First-principles data

## HI(ads) → H(ads) + I(ads) on Ir(111) at 7.8 nm⁻² Cl precoverage, cell cross-section 1.03 nm^2
harmonic transition-state theory on r2SCAN+rVV10//rev-vdW-DF2 results
remark: the same calculation in rev-vdW-DF2 missed its lab check on clean surfaces' barriers; the layer rearranges into a higher form than its reference, and a lower one may exist; the search may have missed a lower arrangement of the layer
log10(kf/s⁻¹) at 200 °C: 10.1
log10(kf/s⁻¹) at 300 °C: 10.6
log10(kf/s⁻¹) at 400 °C: 10.9
log10 of the backward rate constant in site⁻¹ s⁻¹ at 300 °C and unit coverages: 4.2

## MoP [P-6m2], Nb migration by the vacancy mechanism, on Mo's site, paired with a vacancy of Mo
r²SCAN results
remark: not checked against measurements; a structure wasn't relaxed in its final electronic state
solute–vacancy binding energy (positive = attractive): 0.01 eV

## As at the coincidence interface of Cu(111) with bcc Ta(110), 1 solute per 0.78 nm², 14:10 surface unit cell match, twist angle 10.2°, Ta strain 3.1% and -2.7%
RPBE results
remark: the same calculation in r2SCAN missed its lab check; an idealized interface, with no sites tried inside the Ta; the conductor would break within itself first
ΔW_sep per solute atom (Rice-Wang), solute on the Ta fracture surface, negative for embrittlement: -1.76 eV

## elemental silicon-I, chlorine interstitial, charge 0, spin 1/2, about C2 symmetry, nucleus: Si with 4 Si at 2.36 Å, 5.04 Å from the atom with the most spin, mean of 2 alike
PBEsol on HSE06 geometries results
remark: the cell is far too small for this state; sensitive to the k-mesh; rough, as it's sensitive to the k-mesh; the isotropic part lacks core polarization
²⁹Si isotropic hyperfine coupling constant: -14.4 MHz
A_dip(²⁹Si) (A∥ = A_iso + 2A_dip): -0.19 MHz